At the HSE level, Ca_Ga in rocksalt gallium nitride (Fm-3m, no. 225) (site fraction 1/16) (remark: doubtful: it includes the strain energy of another functional's geometry) shows a substitution energy of 0.47 eV. According to GGA-PBEsol, Ga_B in YB6 (yttrium hexaboride) (Pm-3m, no. 221) (site fraction 1/24) has a substitution energy of 3.29 eV. At the GGA-PBEsol level, Ga_Ge in SrCu2GeSe4 (Ama2, no. 40) (site fraction 1/4) shows a substitution energy of -0.50 eV. At the HSE level, Pt_Cu (site 3 of 5) in LaCu10In (Pmmm, no. 47) (site fraction 1/20) (remark: doubtful: it includes the strain energy of another functional's geometry) shows a substitution energy of -1.22 eV. According to AM05, Ag_Ru in Mg2RuGa (P6_3/mmc, no. 194) (site fraction 1/8) (remark: doubtful: it includes the strain energy of another functional's geometry) has a substitution energy of -0.08 eV. According to HSE, Te_P in HfP2S6 (Fdd2, no. 43) (site fraction 1/8) (remark: doubtful: it includes the strain energy of another functional's geometry) has a substitution energy of 2.65 eV. According to r²SCAN, Ni_Ir in BaIrO5 (P-1, no. 2) (site fraction 1/4) (remark: doubtful: the cells may be in different spin or electronic states, so their differences needn't come from the stated change) has a substitution energy of 3.22 eV. At the HSE level, Hf substituting for Zr (11-fold site) in Zr6AuBi2 (P31m) (1 in 18) shows a substitution energy of 0.40 eV.